Calculated properties

formula	method	remark	0 K thermochemical threshold energy [eV]
the gas-phase dissociative electron attachment e⁻ + CFCl2 → CCl2 + F⁻	B2GP-PLYP-D3(BJ)//ωB97X-D3(BJ)	not checked against measurements	0.83
the gas-phase dissociative electron attachment e⁻ + GaH2(NH3) → GaH(NH3)⁻ (as loosely held pieces) + H	r2SCAN-D4//ωB97X-D3(BJ)	not checked against measurements	2.06
gas-phase dissociative ionization e⁻ + SiH(NHtBu) → SiH + NHtBu⁺ (rearranged) + 2 e⁻	r2SCAN-D4//ωB97X-D3(BJ)	not checked against measurements	9.18
the gas-phase dissociative ionization e⁻ + Ni(EtCp)H → Ni(EtCp)⁺ + H + 2 e⁻	B2GP-PLYP-D3(BJ)//ωB97X-D3(BJ)	not checked against measurements; a ground state's spin is unsure	9.44